r2SCAN meta-GGA run on K2Au3 (Immm, No. 71) finished: energy of formation = -0.37 eV per atom